Computed values

r2SCAN+rVV10 run on amorphous SiO₂ surface with OH at an areal density of 4.1 nm⁻², surface O atom (bonded to Si, and to Hf of the adsorbate; 0.5 Å below the adsorbate-free surface's top heavy atom; one of 2 alike) beside the adsorbed product of the step O-H* + O-HfCl3* → (O)2HfCl2* + HCl (earlier: HfCl4 binds at O-H and loses Cl as HCl), coverage 0.69 per nm² (remark: one small patch, and a learned potential made the glass; the surface is metastable, as it has a lower form; the product may have lower forms) finished: oxygen–silicon bond length = 1.62 Å, O(surface)-Hf(adsorbate) bond distance = 1.90 Å
r2SCAN+rVV10 run on H/Si(100)-(2×1) (1 ML, one H per dimer atom), O atom (bonded to 2 Si of the surface) of reacted RuO4 (split into O2Ru (on Si) and 2 × O (on Si)), coverage 0.85 per nm² (remark: other products may be lower) finished: adsorbate–substrate bond distance d(O–Si) = 1.66 Å, height h above the top non-H atom of the adsorbate-free slab = 0.1 Å